| formula | symmetry | theory | E_surf [J/m^2] | WF [eV] |
|---|---|---|---|---|
| YIr2Si2 | P4/nmm | r2SCAN, for its lowest face | 1.75 | 4.33 |